Simulation summary

We ran DD-PBE0 on HSE06 geometries on a W-on-Ga substitution (WGa) in beta-Ga$_2$O$_3$ (space group C2/m, #12) (charge +1, spin 1, on the Ga site with 6 O at a mean 2.00 Å, about C1 symmetry, nucleus: Ga with 6 O at 1.91 to 2.14 Å, 3.16 Å from the atom with the most spin) and found that its C$_Q$(⁶⁹Ga) is 12.6 MHz and its integrated spin magnetization in the atom's Voronoi volume is 0.009 electrons.

We ran HSE on the N–Mn complex (N$_\text{i}$–Mn$_\text{Ga}$) in α-GaN (charge +1, spin 2, about Cs symmetry, nucleus: Ga with 4 N at 1.90 to 2.01 Å, 3.44 Å from the atom with the most spin, mean of 2 alike) (remark: a state with opposed spins is lower; not HSE06's ground state) and found that its C$_Q$(⁶⁹Ga) is 51.7 MHz, its η$_Q$ is 0.21, its integrated spin magnetization in the atom's Voronoi volume is 0.030 electrons, its integrated s spin density inside the atomic PAW sphere is 0.005 electrons, its p-projected spin magnetization within the atom's PAW sphere is 0.028 electrons and its N$_d$↑ − N$_d$↓ in the atom's PAW sphere is 0.008 electrons.